{"formula": "Ga3Pt3Si4", "sg": "Im-3m", "xc": "r2SCAN, with independent particles", "thin-film extinction coefficient (k) at λ = 365 nm": 3.32, "refractive index n of the film at 365 nm": 3.61}
{"formula": "NiO4Pt3", "sg": "Cmmm", "xc": "r2SCAN+U, with independent particles", "thin-film extinction coefficient (k) at λ = 365 nm": 1.21, "refractive index n of the film at 365 nm": 2.93}
{"formula": "ZrRuRhAl", "sg": "P4/nmm", "xc": "r2SCAN, with independent particles", "thin-film extinction coefficient (k) at λ = 365 nm": 2.34, "refractive index n of the film at 365 nm": 4.16}
{"formula": "O8Tc3", "sg": "P4/mmm", "xc": "r2SCAN, with independent particles", "thin-film extinction coefficient (k) at λ = 365 nm": 1.57, "refractive index n of the film at 365 nm": 2.44}
{"formula": "CaGaPt", "sg": "Pnma", "xc": "r2SCAN, with independent particles", "thin-film extinction coefficient (k) at λ = 365 nm": 2.47, "refractive index n of the film at 365 nm": 1.89}
{"formula": "Ir2Ni3O18Pt3Rh4", "sg": "P3", "xc": "r2SCAN+U with the gap of HSE06, with independent particles", "thin-film extinction coefficient (k) at λ = 365 nm": 1.90, "refractive index n of the film at 365 nm": 2.99}
{"formula": "GaN3Y4", "sg": "P63/mmc", "xc": "r2SCAN, with independent particles", "thin-film extinction coefficient (k) at λ = 365 nm": 1.10, "refractive index n of the film at 365 nm": 2.13}
{"formula": "CuNi3O7", "sg": "P-1", "xc": "r2SCAN with the gap of HSE06, with independent particles", "thin-film extinction coefficient (k) at λ = 365 nm": 1.50, "refractive index n of the film at 365 nm": 3.93}
{"formula": "Bi3Ga4Sb", "sg": "I-42m", "xc": "r2SCAN+rVV10, with independent particles", "thin-film extinction coefficient (k) at λ = 365 nm": 2.76, "refractive index n of the film at 365 nm": 3.99}
{"formula": "ScRu3C", "sg": "Pm-3m", "xc": "r2SCAN, with independent particles", "thin-film extinction coefficient (k) at λ = 365 nm": 3.76, "refractive index n of the film at 365 nm": 3.81}
{"formula": "MgO15V6", "sg": "Cm", "xc": "r2SCAN, with independent particles", "thin-film extinction coefficient (k) at λ = 365 nm": 0.53, "refractive index n of the film at 365 nm": 2.76}
{"formula": "Ti3W2ReSi12", "sg": "P6422", "xc": "r2SCAN, with independent particles", "thin-film extinction coefficient (k) at λ = 365 nm": 2.46, "refractive index n of the film at 365 nm": 4.01}
{"formula": "AsSc4Se4", "sg": "I4/m", "xc": "r2SCAN, with independent particles", "thin-film extinction coefficient (k) at λ = 365 nm": 1.29, "refractive index n of the film at 365 nm": 2.73}
{"formula": "NW3", "sg": "R-3c", "xc": "r2SCAN, with independent particles", "thin-film extinction coefficient (k) at λ = 365 nm": 2.73, "refractive index n of the film at 365 nm": 3.42}
{"formula": "OY3", "sg": "R-3c", "xc": "r2SCAN, with independent particles", "thin-film extinction coefficient (k) at λ = 365 nm": 1.86, "refractive index n of the film at 365 nm": 1.82}
{"formula": "Pt13Ag3", "sg": "P-6m2", "xc": "r2SCAN, with independent particles", "thin-film extinction coefficient (k) at λ = 365 nm": 3.04, "refractive index n of the film at 365 nm": 1.52}